DFT results

r2SCAN+rVV10 run on CuAsTe₃ in #36 finished: distance between the nearest copper and tellurium atoms = 2.54 Å, minimum Te–Te interatomic distance = 2.78 Å, distance between the nearest arsenic and tellurium atoms = 2.83 Å